First-principles data

When the reaction HfCl4(g) + 3/2 Si2H6(g) → HfSi(s) + 2 SiCl2(g) + 9/2 H2(g) is calculated with optB88-vdW//rev-vdW-DF2 (remark: this method missed its lab check, putting depositions too far uphill), the ΔE_rxn (electronic) is 3.49 eV, the Gibbs free energy of reaction at 200 °C and 1 bar partial pressure of each gas is 1.05 eV, the Gibbs free energy of reaction at 300 °C and 1 bar partial pressure of each gas is 0.59 eV and the Gibbs free energy of reaction at 400 °C and 1 bar partial pressure of each gas is 0.13 eV.
We ran HSE on Si_Hf–W_Hf in monoclinic hafnia (space group P21/c) (charge -2, spin 1, about C1 symmetry, nucleus: O with 1 Si at 1.67 Å and 2 Hf at 2.11 to 2.19 Å, 4.43 Å from the atom with the most spin) (remark: may be spin-contaminated) and found that its smallest-magnitude principal value of the ¹⁷O hyperfine tensor is 26.8 MHz, its ¹⁷O principal hyperfine coupling constant (middle by magnitude) is 27.9 MHz, its largest-magnitude principal value of the ¹⁷O hyperfine tensor is 40.6 MHz and its core correction A_1c to the ¹⁷O Fermi-contact hyperfine coupling is -2.69 MHz.
We ran LAK on r2SCAN geometries on a Zn atom (bonded to 4 O; 3.88 Å from the defect) at an O vacancy with one H 2.2 Å away (charge -1; as H on metal; the missing O was bonded to 3 In and 1 Ga; the metals nearest to the vacant site are Ga at 1.6 Å, In at 2.2 Å, In at 2.5 Å, In at 2.5 Å and Ga at 3.4 Å) in In-Ga-Zn oxide (amorphous, 2:1:2 metal atomic ratio) (remark: such values missed their lab check; a learned potential made the glass; it may ionize in a larger cell; metals trap two of the electrons, and in HSE06 such forms are almost never as stable as charge +1) and found that its ⁶⁷Zn quadrupolar coupling constant C_Q is 18.0 MHz.
When a Ga atom (bonded to 4 O at 1.81 to 1.90 Å) (the lower in coupling of 2 such) in gallium zinc oxide (amorphous, 2 Ga per 1 Zn) (quenched, defect-free, sample ID 4) is calculated with HSE06 on r2SCAN geometries (remark: such values missed their lab check; a learned potential made the glass), the C_Q (e²qQ/h) of ⁷¹Ga is -15.8 MHz.
When O_N–S_N in wurtzite aluminum nitride (space group P63mc) (charge +1, spin 1/2, about C1 symmetry, nucleus: N with 4 Al at 1.86 to 1.89 Å, 3.29 Å from the atom with the most spin) is calculated with r2SCAN on HSE06 geometries (remark: this charge is never the stable one; in a test radical the isotropic part was over 25% off the all-electron value), the ¹⁴N Fermi contact hyperfine constant is 31.7 MHz and the nitrogen-14 anisotropic hyperfine parameter (A∥ − a)/2 is 2.79 MHz.
When Al(C2H5)3 adsorbed on the Al-terminated (110) face of Al3Ta after preadsorption of 7.2 CH3 species per nm² (1.4 nm² of surface per periodic cell) is calculated with r2SCAN+rVV10//rev-vdW-DF2 (remark: the same calculation in rev-vdW-DF2 missed its lab check on clean surfaces; it may split as it lands; an adsorbed state may be short-lived; the layer has a lower arrangement that the search missed; it binds differently on the clean surface), the ΔΔE_ads vs. clean surface (positive = weaker binding) is 0.82 eV.
We ran detailed balance with unit sticking on RPBE//rev-vdW-DF2 on adsorbed AlI3 on Al-terminated Ni2Al3(10-11) (remark: the same calculation in rev-vdW-DF2 missed its lab check on binding energies; some starts fell apart, so it may be short-lived) and found that its log10(k_des/s⁻¹) at 200 °C is -3.0, its log10(k_des/s⁻¹) at 300 °C is 0.5 and its log10(k_des/s⁻¹) at 400 °C is 2.9.
When the reaction SiHCl* → Si* + HCl(g) (elimination from an adsorbed fragment; the group's Cl leaves with one of its own H atoms) bridging the two atoms of one dimer (Si and Si) on Si(001) 2×1 surface without co-adsorbates (cell cross-section 2.36 nm² parallel to the surface) is calculated with r2SCAN+rVV10 (remark: not checked against measurements; a structure isn't fully relaxed; the path was followed in a higher electronic state; the products lie above the transition state; the saddle covers only part of the step), the activation barrier is 0.76 eV.
When the reaction CoCl2* → CoCl* + Cl* on Si-terminated CoSi2(111) precovered with 16.1 Si per nm² (1.12 nm² cell) is calculated with harmonic transition-state theory on RPBE//rev-vdW-DF2 (remark: it may split as it lands), the log10 of the forward rate constant in s⁻¹ at 200 °C is 4.4, the log10 of the forward rate constant in s⁻¹ at 300 °C is 5.9 and the log10 of the forward rate constant in s⁻¹ at 400 °C is 6.9.
When an intermediate of the gas-phase ligand exchange IrH3F3 + SiH4 → IrH4F2 + SiH3F (quartet, whose only reacting bonds are the old Ir-F and the new Si-F) is calculated with ωB97X-D3(BJ), the scissile Ir–F bond distance is 2.38 Å, the Ir–F Mayer BO (bond cleaved in the reaction) is 0.09, the scissile Si–H bond distance is 5.05 Å, the Si–H Mayer BO (bond cleaved in the reaction) is 0.00, the r(Ir–H) for the bond made in the reaction is 3.63 Å and the Mayer bond order of the new Ir–H bond made by the reaction is 0.00.
We ran RPBE//rev-vdW-DF2 on the reaction chd* → cyclo[CH2CHCHCHCHCH]* + H* on Ir(111) precovered with 3.1 acac per nm² (1.61 nm² cell, acac: acetylacetonate, chd: 1,3-cyclohexadiene) (remark: the layer has a lower arrangement that the search missed; the layer rearranges into a higher form than its reference, and a lower one may exist; the search may have missed a lower arrangement of the layer; it binds differently on the clean surface; the clean surface's cell may differ in width) and found that its ΔE_a,app (covered − clean), with gas-phase reference states is 3.37 eV.
When F impurity at the hcp Ru (11-22)[1-100] symmetric tilt GB (sitting substitutionally on Ru positions, solute excess counted as 4.23 solute atoms per nm²) is calculated with PBEsol + Landauer transport (remark: the same calculation in r2SCAN missed its lab check on pure metals' clean boundaries; may not be converged), the solute contribution to the specific grain boundary resistance is 0.29 fΩ m², the AR is 0.684 fΩ m², the mean reflection coefficient for electrons is 53.3 % and the area-normalised Landauer conductance, G/A is 0.7792 ×10¹⁵ S/m².
We ran HSE06 at r2SCAN's lattice on N_C–V_C in C (carbon) (space group Fd-3m) (C3v-symmetric defect, net charge +1) and found that its average distance between the defect N atom and 3 neighboring C atoms is 1.477 Å.
We ran HISS on oxygen vacancy near the interface of germanium (111) with GeO2 (distance to interface 1 = 1.4 Å, in a-GeO2, Ge coordination number 2) (remark: one site in one model; one charge is only metastable; not converged with the cell's size; the same calculation in HSE06 missed its lab check) and found that its thermodynamic transition level ε(+2/+1) relative to the Ge valence band maximum is -0.06 eV and its thermodynamic transition level ε(+1/0) relative to the Ge valence band maximum is -1.43 eV.
When a surface Ti atom (bonded to 3 N, and to 3 O of the adsorbate; 1.0 Å above the adsorbate-free surface's top heavy atom) beside intact adsorbed O3 on TiN(111), with a full layer of NH in the places of the next N (coverage 1.08 per nm²) is calculated with RPBE ΔSCF on r2SCAN+rVV10 geometries (remark: its lab check passed, but had no case like this; an idealized termination; its calibration, in a metal, may not carry over; at best metastable, as a reacted form is lower; a bond of the surface opens), the binding energy of the Ti 2p3/2 photoemission line (zero at the Fermi level, calibrated using one measured line) is 455.68 eV.
We ran r2SCAN ΔSCF on r2SCAN+rVV10 geometries on an N atom (in ClH2NOV; bonded to 2 H and V; donating an H bond to O) of the adsorbed product of the step O-VOCl2* + NH3 → O-VOCl(NH2)* + HCl (earlier: VOCl3 binds at O-H and loses Cl as HCl) on α-cristobalite SiO2(101) with 4.9 single silanols per nm² (coverage 0.61 per nm²) (remark: not checked against measurements; the product may have lower forms) and found that its ΔE_B(N 1s) relative to N bound to 3 H in NH3(g) is -1.35 eV, its initial-state contribution to the nitrogen 1s chemical shift from nitrogen with 3 bonded hydrogen neighbours in NH3 vapour is 1.47 eV and its screening term in ΔE_B(N 1s) relative to N bound to 3 H in NH3(g) is -2.82 eV.
When La_Zr–Ti_Zr in monoclinic zirconium dioxide (space group P21/c) (charge 0, spin 1/2, about C1 symmetry, nucleus: O with 1 O at 2.16 Å and 3 Zr at 2.16 to 2.20 Å, with the most spin) is calculated with DD-PBE0 on HSE06 geometries (remark: a lower, rearranged state exists), the ¹⁷O hyperfine coupling (A_xx + A_yy + A_zz)/3 is -59.0 MHz, the uniaxial hyperfine constant b of the oxygen-17 nucleus (A∥ = a + 2b) is -99.0 MHz, the ¹⁷O quadrupole coupling constant is -9.44 MHz and the local spin population from Voronoi analysis is 0.617 electrons.
When an F atom (in F5W; bonded to W; F-W 1.90 Å; one of 4 alike) of the adsorbed product of the step WF6 → WF5* + F* on clean InP(110) surface (θ = 0.68 nm⁻²) is calculated with HSE06 ΔSCF on r2SCAN+rVV10 geometries (remark: its lab check passed, but had no case like this; the product may have lower forms; less sure, as electrons probably drifted into a level that the hole pulls down), the binding energy E_b of the fluorine 1s level with respect to the vacuum level of the surface without adsorbates (calibrated to one measured line) is 690.26 eV.
When gaseous TaCl4(OPh) (name: tetrachloro(phenoxo)tantalum) is calculated with binary-encounter-Bethe (BEB) theory on G0W0 levels//ωB97X-D3(BJ) (remark: not checked against measurements), the peak electron-impact TICS is 32.8 Å² and the electron energy at the peak of the ionisation cross section is 72 eV.
We ran rev-vdW-DF2 on MoO2Cl2(a) → MoO2Cl(a) + Cl(a) on Si-terminated Mo3Si(110) predosed to a coverage of 14.8 H atoms/nm² (1.35 nm² of surface per periodic cell) (remark: the layer rearranges into a higher form than its reference, and a lower one may exist) and found that its transition-state Mo–Cl bond length for the bond being broken is 3.03 Å, its transition-state imaginary-mode wavenumber with immobile slab atoms, sign dropped is 53 cm-1, its Q_ads^TS (Bader, net) is -2.39 e and its E_ZPE(TS) − E_ZPE(IS) is -0.02 eV.
When a free-standing 1.22 nm thick (100) film of PtAl (space group P213) (10 atomic layers, both faces Al/Pt-terminated and cut 0.92 Å above the next Al/Pt layer, with 4.2 F atoms/nm² adsorbed in an ordered layer on the top face, 300 K, current along the more conductive in-plane <100> axis) is calculated with PBEsol + non-self-consistent spin-orbit coupling on rescaled r2SCAN geometries (remark: not checked against measurements), the ballistic electrical conductance per unit transverse length is 4.05 G₀/nm, the specific ballistic conductance G_b/A is 0.258 ×10¹⁵ S/m², the ballistic G/A as a fraction of the bulk value is 1.31, the bulk-normalized conductivity (CRTA, same τ as bulk) is 1.12 and the fraction of the adsorbate-free film's ballistic conductance along the same lattice direction is 0.871.
When an O atom (bonded to 3 In and 1 Ga; 3.90 Å from the defect) at an O vacancy holding two H (charge +2; as one H on metal and a hydroxyl; the missing O was bonded to 2 In and 1 Ga; nearest metals Ga at 1.8 Å, In at 2.1 Å, In at 2.5 Å, Ga at 2.9 Å and Zn at 3.1 Å) in In-Ga-Zn oxide (amorphous, 2:3:1 metal atomic ratio) is calculated with r²SCAN (remark: not checked against measurements; a learned potential made the glass; without the cell's charged background, about 0.2 eV higher per unit of positive charge; with the core hole its sign may differ), the O 1s XPS binding energy shift (initial-state approximation) referenced to the mean of all O sites in the defect-free film is -0.04 eV and the initial-state oxygen 1s core-electron binding energy minus that of the same atom without the defect is 0.10 eV.
We ran r²SCAN on a Ga atom (neighbours O at 1.82, 1.82, 1.85 and 1.87 Å; nearest metal Ga at 3.15 Å) in In-Ga-Zn oxide (amorphous, 3:2:1 metal atomic ratio) (quenched, defect-free, sample ID 6) (remark: not checked against measurements; a learned potential made the glass) and found that its Ga 1s XPS binding energy shift (initial-state approximation) referenced to the mean of all Ga sites in the defect-free film is -0.24 eV.
We ran HSE06//r2SCAN+rVV10 on a reconstructed hydroxylated tetragonal SrTiO3(001), SrO-terminated, with OH bridging two Sr and lattice OH, after replacing 5.0 OH per nm² by F (simulation cell with a 1.21 nm² cross-section parallel to the surface) and found that its ΔE_vac vs. the unmodified surface (referenced to the potential deep in the slab) is 1.37 eV.
When I_i in Ni3Si (trinickel silicide) (space group Pm-3m) (another low site, I takes a site of Si and pushes that atom out, I next to 12 Ni, host Si/Ni displaced off the lattice sites, 0.02 Å from the nearest ideal Si site) is calculated with r²SCAN, the minimum I-Ni distance is 2.45 Å and the I displacement from the center of the nearest Ni vacancy is 4.2 Å.
We ran r²SCAN on crystalline silicon (Fd-3m) with 3.9×10²⁰ cm⁻³ of selenium impurities occupying 0.781% of the lattice sites (neutral dopants in a periodic supercell, lattice constants fixed at the undoped r2SCAN values, -43m site symmetry) (remark: not checked against measurements) and found that its interatomic distance from Se averaged over its first nearest neighbors (1NN) is 2.540 Å, its off-centre displacement of selenium is 0.00 Å and its average distance from the original host atom to its nearest neighbors before substitution is 2.357 Å.
We ran DLPNO-CCSD(T)/CBS//B3LYP-D4 plus ωB97M-V/SMD solvation on the aqueous cleavage of the Si-Si bond of SiF3-SiH2BH3⁻ (a cluster model of boron-doped silicon) by F⁻ (3 further explicit waters, etchant at 1 mol/L, an alternative to the lowest path found, associative path) (remark: this method missed its lab check; rough, as a constrained structure stands in for a saddle; continuum solvation is poor at so high a charge) and found that its overall free-energy barrier ΔG‡ (25 °C, largest climb from the reactants or any earlier minimum) is 152.7 kJ/mol.
We ran LC-ωPBE-D3(BJ)/SMD//B3LYP-D4 on the H3PO4-promoted aqueous hydrolysis of the Si-Si bond of Si(SiH3)3-SiH3 (Si cluster model) (with 3 extra explicit water molecules and 1 M etchant, via a direct route with no adduct, other than the lowest route identified) (remark: this method missed its lab check) and found that its overall free-energy barrier ΔG‡ (25 °C, largest climb from the reactants or any earlier minimum) is 194.3 kJ/mol.
We ran LAK on r2SCAN geometries on an O atom (bonded to 1 In, 1 Ga and 2 Zn; 3.91 Å from the defect) at an O vacancy holding one H (charge +1; as H on metal; the missing O was bonded to 2 In and 2 Zn; nearest metals In at 1.9 Å, Zn at 2.0 Å, Zn at 2.2 Å, In at 3.0 Å and Ga at 3.0 Å) in amorphous In-Ga-Zn oxide (In:Ga:Zn = 1:1:4) (remark: such values missed their lab check; a learned potential made the glass) and found that its C_Q(¹⁷O) is 2.94 MHz.
We ran harmonic transition-state theory on optB88-vdW//rev-vdW-DF2 on the reaction of Pt(acac)2* with H* to form Pt(acac)* and Hacac* on the Pt(111) surface (Hacac: acetylacetone (enol), acac: acetylacetonate) (remark: the same calculation in rev-vdW-DF2 missed its lab check on barriers; the saddle is only one stage's, and another may be higher; DFT didn't follow the whole path) and found that its base-10 logarithm of the per-site forward rate constant in s⁻¹ at 200 °C and unit coverages is -2.1, its base-10 logarithm of the per-site forward rate constant in s⁻¹ at 300 °C and unit coverages is 0.4, its base-10 logarithm of the per-site forward rate constant in s⁻¹ at 400 °C and unit coverages is 2.2 and its common logarithm of the rate constant of the back reaction in s⁻¹ per site, at 300 °C and unit coverages is 2.3.
When the gas-phase protolysis Ir(EtCp)(CO)2 + HI → IrI(CO)2 + EtCpH (EtCpH: 1-ethylcyclopentadiene) is calculated with r2SCAN-D4//ωB97X-D3(BJ) (remark: the same calculation in ωB97M-V missed its lab check on activation energies), the 298 K activation enthalpy for the singlet channel measured from the separated-reactant asymptote is 71.2 kJ/mol.
We ran HSE on Ge_Te in zinc-blende cadmium telluride (space group F-43m) and found that its Ge–Te nearest-neighbour bond length for charge +4 is 2.78 Å, its off-center displacement of Ge (charge state +4) is 2.64 Å, its Ge–Cd nearest-neighbour bond length for charge +2 is 2.51 Å, its off-center displacement of Ge (charge state +2) is 2.00 Å, its Ge–Cd nearest-neighbour bond length for charge 0 is 2.60 Å and its off-center displacement of Ge (charge state 0) is 0.80 Å.